Calculated properties

| Crystal | Space group | System | Method | Remark | Pair binding energy (negative = bound) [eV] |
|---|---|---|---|---|---|
| Cu4Hg2Sn2Te7I | P1 | close pair | DFT-LDA | doubtful: it includes the strain energy of another functional's geometry | -0.058 |
| ZrSc7Pt4Zn2 | R-3m | far pair | PET-MAD-S 1.6 (machine-learned potential) | - | 0.000 |
| In8P2SnAs5 | P2 | middle pair | GGA-PBEsol | - | -0.036 |
| Pt4LiCu11 | Amm2 | close pair | HISS | doubtful: it includes the strain energy of another functional's geometry | 0.047 |
| In7HgP4As4 | P1 | close pair | GFN1-xTB (tight binding) | doubtful: the cell, or its vacuum, may be too small for this result | 0.286 |
| Au3Cu12Zn10Ag2 | Fmm2 | middle pair | CHGNet 0.3.0 (machine-learned potential) | - | -0.009 |
| In3TiGa5Sb9 | Cc | far pair | GGA-PBEsol | - | 0.026 |
| Ti8Nb2C7N | P1 | close pair | MACE-MPA-0 (machine-learned potential) | - | -0.026 |